DFT results

[r²SCAN] Hf3FeCo8 in R3m: plasma frequency = 2.96 eV, root-mean-square Fermi velocity = 2.65 ×10⁵ m/s, interconnect figure of merit ρλ = 17.6 ×10⁻¹⁶ Ω m², smallest intraband plasma frequency = 2.83 eV, maximum plasma frequency = 3.03 eV, ρ0λ along the best axis = 16.9 ×10⁻¹⁶ Ω m²
[r2SCAN+rVV10] PdSn4P2 in P2/m: optical dielectric constant (real part, 633 nm) = 12, imaginary permittivity ε″ at 633 nm = 19
[r²SCAN] AgCuLi2S2 in Ibam: heat of formation = -0.82 eV per atom
[r²SCAN] Ag3PS3 in P2_1/c: volume per atom = 21.1 Å3/atom
[r²SCAN] C2GaHf4Mg in P-6m2: unsigned quadrupole coupling constant (QCC) of Ga = 70.8 MHz, highest NQR transition frequency for Ga = 35.4 MHz, Vzz(C) = 0.27 ×10²¹ V/m², C quadrupolar asymmetry parameter ηQ = 0.00
[r²SCAN] Al2FeTi2 in I4_1/amd: optical dielectric constant (real part, 633 nm) = 0.28, imaginary permittivity ε″ at 633 nm = 27
[r2SCAN shifted to the HSE06 gap] krieselite (Al2F2GeO4): threshold energy for direct absorption of 1 per micrometer = 6.96 eV, theoretical blueshift of the absorption onset from the bandgap = 0.49 eV, threshold energy for direct absorption of 10 per micrometer = 7.65 eV, optical absorption coefficient for vertical transitions at a wavelength of 589 nm = 0.00 per μm, ideal solar conversion efficiency of a 0.5 micron thick PV cell without phonon-assisted absorption = 0.0 %
[r²SCAN] Rh4SiZn2Zr in P4/mmm: unscreened Drude plasma energy = 3.36 eV, minimum unscreened plasma energy over polarizations = 3.00 eV, energy of the lowest-lying plasmon = 17.55 eV, solar absorptance at zero transmittance = 46 %, luminous transmittance of a 10 nm thick film = 18 %, spectral extent of optical hyperbolicity = 0.00 eV
[r²SCAN] NbRu2Sb2Ta in Pm: conduction-band effective mass normal to the (001) plane = 0.31 m_e, electron effective mass along the b axis = 0.36 m_e, electron effective mass along the a axis = 0.37 m_e
[HSE06] HoNiO3 in Pnma (remark: 4f moments left out): max. abs. magnetic moment per Ni atom (within atomic spheres) = 1.09 μ_B; vs measured: HoNiO3 (monoclinic P21/n, P21/c): ordered moment = 0.6 μB (for Ni, smaller-moment Ni site, charge-ordered)
[r2SCAN+rVV10] Ac6CrGe2S14 in P1: energy above the convex hull = 7 meV atom⁻¹, cohesive energy Ec = 5.31 eV per atom, ρ_calc = 5.73 g/cm³, ΔEf with SOC = -1.920 eV per atom
[r2SCAN shifted to the HSE06 gap] CsSrNbO4 in P21/m: refractive index n (λ → ∞) = 1.72, ε∞ = 2.96, RI at 589 nm = 1.75, double refraction at long wavelengths = 0.074, birefringence value (Δn) at λ = 589 nm = 0.079, Abbe coefficient = 41
[r²SCAN] Mg5Ag4In in P4/mmm: Vzz(In) = -2.53 ×10²¹ V/m², In quadrupolar asymmetry parameter ηQ = 0.00, unsigned quadrupole coupling constant (QCC) of In = 47.2 MHz, highest NQR transition frequency for In = 7.86 MHz
[r2SCAN+rVV10] Pt2SnTe3 in P-3m1: mean Bader atomic volume of platinum = 22.0 Å3, mean Bader atomic volume of tin = 22.9 Å3, mean Bader atomic volume of tellurium = 26.9 Å3
[r2SCAN with spin–orbit coupling] Na2Zn(SeO4)2·2H2O in P-1: energy separation of the spin-split valence bands = 0.00 meV, valence-band spin-splitting coefficient α = 0.00 eV Å, CB spin splitting = 0.00 meV, spin-splitting coefficient α for conduction electrons = 0.00 eV Å
[r²SCAN] CuF6Pt in Cc: cohesive energy including spin-orbit coupling = 3.46 eV per atom
[r2SCAN+rVV10] CoNbTe5 in Cmcm: partial DOS of Co 3d states at EF per eV and Co atom = 0.57, partial DOS of Nb 4d states at EF per eV and Nb atom = 0.46, partial DOS of Te 5s states at EF per eV and Te atom = 0.010, partial DOS of Te 5p states at EF per eV and Te atom = 0.34
[HSE06] Rb3Bi2NpTe6 in C2/m: theoretical VBM–CBM gap = 2.24 eV
[r²SCAN] NiOTi3 in Cmcm: ratio of absorption cross-section to particle volume for a small sphere suspended in water at wavelengths of 400 to 700 nm = 14 μm²/μm³, ratio of absorption cross-section to particle volume for a small sphere suspended in water at wavelengths of 700 to 1350 nm = 4.3 μm²/μm³
[r²SCAN] Cr3Si3V2 in Ibam: highest spin moment in any atom-centred sphere = 2.25 μ_B, avg. spin splitting (VBM − 1 eV to VBM) = 0.031 eV, average spin splitting in the lowest 1 eV of unoccupied states = 0.052 eV, largest transport spin polarization = 7 %, total energy of the lowest non-AM ordering minus that of the lowest AM ordering = 0.6 meV per magnetic atom
[r2SCAN+rVV10] C2H5CuINS in P31c: heat of formation = -0.21 eV per atom
[r2SCAN+rVV10] Cs2GeS4 in C2/m: theoretical minimum vertical gap between the valence and conduction bands = 2.75 eV
[r²SCAN] AlCa6Zn in I4/mmm: mean Bader atomic volume of calcium = 28.5 Å3, mean Bader atomic volume of zinc = 46.3 Å3, mean Bader atomic volume of aluminum = 53.4 Å3
[r²SCAN] lithium niobate in C2/m: bulk modulus (K) = 42.7 GPa; vs measured: LiNbO3 (R3c): bulk modulus = 112 GPa